Computed values

r2SCAN meta-GGA gives Cu<sub>2</sub>ZnSnS<sub>4</sub> in I-4 (under 8 GPa pressure) a conduction-band effective mass of 0.15 m₀.
rMS-RPBEl predicts that As<sub>2</sub>SSe<sub>2</sub> in C2/m has a conduction-band effective mass of 0.16 m₀.
SCAN predicts that CaN<sub>6</sub> in Fddd (-3.6% isotropic strain within the (100) plane) has a conduction-band effective mass of 0.82 m₀.
r2SCAN meta-GGA gives GaSb<sub>2</sub>Se in C2/m a conduction-band effective mass of 0.45 m₀.
HSE06 hybrid DFT predicts that K3Li2Nb5O15 in P4/mbm (+1.5% biaxial strain in the (110) plane) has a conduction-band effective mass of 0.51 m₀.
HSE06 hybrid DFT predicts that CaLa<sub>2</sub>SnO<sub>6</sub> in R-3 has a conduction-band effective mass of 0.49 m₀.
HSE06 hybrid DFT gives Mg<sub>2</sub>HfZrN<sub>4</sub> in P2/m (-1% isotropic strain within the (001) plane) (remark: doubtful) a conduction-band effective mass of 0.35 m₀.
DFT (PBEsol) predicts that Ca<sub>2</sub>ZrO<sub>2</sub>Se<sub>2</sub> in I4/mmm has a conduction-band effective mass of 0.61 m₀.
SCAN predicts that Ga<sub>6</sub>PAs<sub>5</sub> in R3 has a conduction-band effective mass of 0.06 m₀.
DFT-LDA gives C<sub>14</sub>H<sub>12</sub>Br<sub>4</sub> in P-1 (under 1.5 GPa pressure) a conduction-band effective mass of 0.96 m₀.
r2SCAN meta-GGA gives hexagonal LiO in P6<sub>3</sub>/mmc ((10-10) in-plane biaxial strain of -4.5%, no out-of-plane cell relaxation) a conduction-band effective mass of 1.01 m₀.
rVV10 gives Ge6H12N3OP in R3m a conduction-band effective mass of 0.96 m₀.
rSCAN gives C<sub>12</sub>H<sub>6</sub>N<sub>2</sub>O<sub>2</sub>S<sub>2</sub> in P2<sub>1</sub>/c (under 6 GPa pressure) (remark: doubtful) a conduction-band effective mass of 1.39 m₀.
GLLB-SC predicts that Be<sub>2</sub>SnGePAs<sub>3</sub> in P1 (under 0.5 GPa pressure) has a conduction-band effective mass of 0.33 m₀.
PBEsol+D3 gives Na2HI in P4/mmm a conduction-band effective mass of 0.41 m₀.
DFT-LDA gives Cs<sub>2</sub>LiFeCl<sub>6</sub> in Fm-3m (remark: not the ground state) a conduction-band effective mass of 2.85 m₀.